Calculated properties

At the B1WC level, AgZnHgGaS2Se2 (Cm) (remark: doubtful: it includes the strain energy of another functional's geometry) shows a ΔH_mix relative to AgHg2GaS2Se2 (Cm) and AgZn2GaS2Se2 (Cm) of 5.456 meV per atom.